Calculated properties

- Ca2Co4GaP3 (P4mm, no. 99): r2SCAN E_form -0.73 eV per atom